MoO(acac)* → MoO* + acac* on Mo(111), acac: acetylacetonate | r2SCAN+rVV10//rev-vdW-DF2 (remark: this method puts whole depositions too far uphill) | reaction energy with each species adsorbed separately: 0.03 eV